formula	symmetry	functional	formation energy [eV per atom]
Mg3Ag2In	P4/mmm	r2SCAN	-0.2
NiBrCl2	P-1	r2SCAN+U+rVV10	-0.7
NbWFe4	P-3m1	r2SCAN	0.1
PtSn5	I4/mcm	r2SCAN	0.0
KTl4Cl5	Immm	r2SCAN+rVV10	-1.4
CaLa2Au	P4mm	r2SCAN	-0.4
Cr2CoRh	I4/mmm	r2SCAN	0.0
Dy4O4(BO3)Cl	P21/c	r2SCAN	-3.6